Calculated properties

## gaseous [(NbCl5)2]⁻, doublet, anion of: niobium pentachloride dimer
ωB97X-D3(BJ) results
d(Nb–Nb): 3.883 Å
distance between the closest pair of niobium and chlorine atoms: 2.293 Å